DFT results

r2SCAN + harmonic transition-state theory predicts that boron diffusing interstitially in AlCTi2 (P63/mmc) (in the fastest direction, within the (001) plane, under 1 bar each of B2H6 and H2, as if the solution stayed dilute and no compound formed) (remark: not checked against measurements; beyond the dilute limit, so only a formal value) has a log10 of the permeability in atoms/(m s) (100 °C) of 11.1, a log10 of the permeability in atoms/(m s) (400 °C) of 18.6 and a log10 of the permeability in atoms/(m s) (800 °C) of 22.3.
rev-vdW-DF2 predicts that the coherent Pb/ZrN(100) film-substrate system, with Pb strained to the bare substrate (remark: the same calculation in r2SCAN+rVV10 missed its lab check on wetting) has an energy per atom to add monolayer 1 from the unstrained bulk metal (negative if it wets) of 0.04 eV and a change in surface energy from the first monolayer, against the bulk metal of 0.06 J/m².
TASK on r2SCAN geometries gives the monoclinic β polymorph of Ga2O3 (C2/m) with O-site Br doping (site fraction 5.56%, dopant density 3.2×10²¹/cm³) (periodic array of neutral dopants, site beside 3 Ga (1 of them tetrahedral), at the undoped r2SCAN lattice, no spin-orbit coupling) (remark: not checked against measurements; forms that distort the whole host were lower) a shift on doping of the lowest level into which the valence band edge splits of -0.382 eV, a spectral weight of the lowest level into which the valence band edge splits of 14 %, a shift on doping of the second-lowest level into which the valence band edge splits of -0.336 eV, a spectral weight of the second-lowest level into which the valence band edge splits of 10 %, a shift on doping of the third-lowest level into which the valence band edge splits of 0.285 eV and a spectral weight of the third-lowest level into which the valence band edge splits of 62 %.
RPBE ΔSCF on r2SCAN+rVV10 geometries predicts that a surface Mo atom (bonded to 10 Mo, and to C and O of the adsorbate; level with the adsorbate-free surface's top heavy atom; one of 2 alike) beside intact adsorbed CoCp(CO)2 on bare Mo(110) (coverage 0.89 per nm²) (remark: its lab check passed, but had no case like this) has a core-level Mo 3d5/2 binding energy (from the Fermi level, calibrated to one measured line) of 227.90 eV and a core-level Mo 3d5/2 binding-energy shift (relative to the substrate's own line) of 0.01 eV.
HISS predicts that missing O atom with H added, near the boundary of amorphous HfO2 on amorphous InGaZnO4 (1.0 Å into the amorphous InGaZnO4 from interface 1) (remark: one site in one model; one charge is only metastable; the glass itself may hold the carrier; the same calculation in HSE06 missed its lab check) has a transition level above valence band of amorphous InGaZnO4 (0/-1) of 3.62 eV.
CCSD(T)//ωB97X-D3(BJ) gives the reaction TiOI(g) + e⁻ → TiI⁺(g) + O(g) + 2e⁻ (remark: not checked against measurements; some of this molecule's thresholds have a large triples correction) a thermochemical threshold energy at 0 K of 14.09 eV.
ωB97X-D3(BJ) predicts that gaseous BH2(OEt) (name: ethoxyborane) has a B-H distance (center to ligand) of 1.197 Å, a B-O distance of 1.344 Å, a H-B-H angle of 123 degrees, a smallest H-B-O angle of 117 degrees and a largest H-B-O angle of 120 degrees.
transition-state theory on r2SCAN+rVV10 predicts that the reaction NH3(g) → NH2* + H* (dissociative adsorption; NH2 goes to the Si atom and H to the C atom) at two bonded surface atoms (bare Si and bare C) on 4H-SiC(11-20) that is otherwise covered with H (1.07 nm² cell) (remark: this method missed its lab check on barriers) has a log10 of the rate constant of crossing the barrier in s⁻¹ (from the adsorbed state, 1100 °C) of 11.3, a log10 of the rate constant of crossing the barrier in s⁻¹ (from the adsorbed state, 1350 °C) of 11.5 and a log10 of the rate constant of crossing the barrier in s⁻¹ (from the adsorbed state, 1600 °C) of 11.7.
HSE predicts that titanium-site palladium (Pd_Ti) in rutile (titanium(IV) oxide) (remark: a charge may not be stable) has an emission width at 300 K (hole capture at charge -1) of 0.70 eV.
HSE predicts that C on Si's site next to Ga on Si's site in α-quartz SiO2 (P3221) (charge 0, spin 1/2, about C1 symmetry, nucleus: C with 3 O at 1.23 to 1.31 Å, part of the defect, 2.56 Å from the atom with the most spin) has a principal ¹³C hyperfine value (smallest in size) of -0.88 MHz, a principal ¹³C hyperfine value (middle in size) of -1.06 MHz, a principal ¹³C hyperfine value (largest in size) of 1.90 MHz and a core-polarization part of the isotropic ¹³C hyperfine coupling of 0.01 MHz.
r2SCAN with HSE06 band edges gives Nb on Al's site in alpha-Al2O3 (R-3c) a highest stable charge of 2 e and a lowest stable charge of -1 e.
r2SCAN+rVV10 predicts that a C atom (in C5H3F6O2; bonded to H and 2 C) of reacted hexafluoroacetylacetone (enol) (turned into C5H3F6O2 (with H from the slab, on Si)) on H/Si(100)-(2×1) (1 ML, one H per dimer atom) (coverage 0.85 per nm²) (remark: other products may be lower) has a bond length C-H of 1.08 Å, a shortest bond length C-C of 1.34 Å, a longest bond length C-C of 1.49 Å and a height above the adsorbate-free surface's top heavy atom of 3.1 Å.
HSE06 on r2SCAN geometries predicts that an In atom (bonded to 6 O; 3.64 Å from the defect) at an O vacancy holding one H (charge +1; as H on metal; the missing O was bonded to 3 In and 1 Ga; nearest metals Ga at 1.7 Å, In at 2.3 Å, In at 2.6 Å, In at 2.7 Å and In at 3.3 Å) in amorphous In-Ga-Zn oxide (In:Ga:Zn = 3:1:1) (remark: such values missed their lab check, which had only other elements; a learned potential made the glass) has a quadrupole coupling C_Q of ¹¹⁵In of -190 MHz.
CCSD(T)//ωB97X-D3(BJ) predicts that gas-phase MoCl(CO)2⁺ production via e⁻ + MoCl(CO)3 → MoCl(CO)2⁺ + CO + 2e⁻ (remark: not checked against measurements; a ground state's spin is unsure) has a thermochemical threshold energy at 0 K of 9.77 eV.
RPBE//rev-vdW-DF2 predicts that the reaction Al(EtCp)(CH3)2* → Al(CH3)2* + (EtCp)* on Al-terminated RuAl(100) (remark: this method puts whole depositions too far uphill) has a reaction energy (each species adsorbed separately) of -0.06 eV.
LAK gives an O vacancy in a stack of amorphous Al2O3 between TiN(001) electrodes with 5.2 more O per nm² (9.3 Å from the electrode's outer plane at interface 2, in the amorphous Al2O3, at a site bonded to 4 Al, 8.6×10¹³ per cm²) (remark: one site in one model; includes a wider rearrangement of the stack; a lone defect's would differ; not checked against measurements) a formation energy at the electrode's Fermi level (against O2 molecules) of 4.08 eV, a scavenging energy to move this site's O into the electrode (negative if favourable) (between the electrode's inner atoms) of 5.79 eV and a scavenging energy to move this site's O into the electrode (negative if favourable) (in a vacancy of N that the electrode already has) of -0.66 eV.
r2SCAN on HSE06 geometries predicts that nitrogen-site carbon (C_N) in wurtzite aluminium nitride (charge +2, spin 1/2, about Cs symmetry, nucleus: Al with 4 N at 1.86 to 2.01 Å, 3.02 Å from the atom with the most spin, mean of 2 alike) (remark: this charge is never the stable one; the ground state is unsure; the isotropic part lacks core polarization) has an isotropic ²⁷Al hyperfine coupling a of 25.6 MHz and an axial ²⁷Al hyperfine coupling b (A∥ = a + 2b) of 3.15 MHz.
ωB97M-V//ωB97X-D3(BJ) predicts that the gas-phase dissociation Al(EtCp)Me2⁺ → Al(EtCp)Me + CH3⁺ (remark: not checked against measurements) has a dissociation energy at 0 K of 5.54 eV.
transition-state theory on optB88-vdW//r2SCAN+rVV10 gives the reaction Ru(EtCp)2 → C14H17Ru* + H* (by C-H scission; Ru(EtCp)2 = bis(ethylcyclopentadienyl)ruthenium) at a full inhibitor layer of 1,3-dimethylimidazol-2-ylidene (bound by IMe → C5H7N2* + ½ H2; 3.4 per nm²) on pristine Cu(111) (1.48 nm² cell, gas at 10 Pa) (remark: not checked against measurements; an unconfirmed saddle; assumes that the H is carried off; the inhibitors move aside, over an unknown barrier; with estimated vibrations) a log10 of the net rate per site in s⁻¹, ignoring competing reactions (150 °C) of -20.9, a log10 of the net rate per site in s⁻¹, ignoring competing reactions (250 °C) of -17.0 and a log10 of the net rate per site in s⁻¹, ignoring competing reactions (350 °C) of -14.3.
r²SCAN predicts that an O atom (bonded to 2 In and 1 Zn; 2.89 Å from the defect) at an O vacancy holding one H (charge +1; as H on metal; the missing O was bonded to 2 In and 1 Zn; nearest metals In at 2.0 Å, Zn at 2.1 Å, In at 2.2 Å, In at 3.1 Å and Zn at 3.7 Å) in non-crystalline In-Zn oxide of metal composition In:Zn = 1:1 (remark: such values missed their lab check; a learned potential made the glass) has a quadrupole coupling C_Q of ¹⁷O of 5.99 MHz and a field-gradient asymmetry η of 0.54.
rev-vdW-DF2 predicts that Rh(acac)(cod) adsorbed on Rh(211) precovered with 11.2 H per nm² (1.78 nm² cell, acac: acetylacetonate, cod: 1,5-cyclooctadiene) has a longest Rh-C bond length within the adsorbate of 2.15 Å.
r2SCAN+rVV10 predicts that rutile TiO2 with 2 Sc for Ti and 1 O vacancy in 8 formula units (lowest arrangement found, (001) film at 0% biaxial strain, space group Imm2, the ideal rutile cell's axes a ≤ b) (remark: not checked against measurements) has a lattice constant a of 4.640 Å, a lattice constant b of 4.640 Å, a lattice constant c of 3.057 Å, a volume per formula unit of 32.84 Å³ and a largest deviation of a cell angle from 90° of 3.5 degrees.
r²SCAN predicts that Co on C's site in MoC (P-6m2) (rich limits set by the pure elements or spontaneous vacancies, ignoring other compounds) (remark: not checked against measurements) has a solution energy (Mo-rich, Co from bulk Co) of 4.75 eV and a solution energy (C-rich, Co from bulk Co) of 5.18 eV.
rev-vdW-DF2//r2SCAN+rVV10 gives the reaction [CHO2]* + Ru(tmm)(CO)3 → [CHO2]Ru(tmm)(CO)2* + CO (Ru(tmm)(CO)3 = tricarbonyl(trimethylenemethane)ruthenium) at a full inhibitor layer of HCOOH (bound by HCOOH + NH2* → CHO2* + NH3; 4.3 per nm²), less one molecule per cell, on a-Si3N4 slab terminated by NH2 (4.3 nm⁻²) and NH (4.3 nm⁻²) (1.16 nm² cell) (remark: not checked against measurements; its edge-sharing tetrahedra may be unusually reactive; one patch of a glass that a learned potential made; the slab has a lower form) a transition-state energy (relative to the separated reactants) of 1.08 eV, an activation barrier (from the adsorbed state) of 1.61 eV, a reaction energy (from the separated reactants to the adsorbed products) of 0.59 eV and a reaction energy (from the separated reactants to the separated products) of 0.79 eV.